Ba-Ag compound BaAg12 in C2/m; rev-vdW-DF2 (remark: doubtful); DOS within ~0.4 eV of EF 0.276 states/eV per atom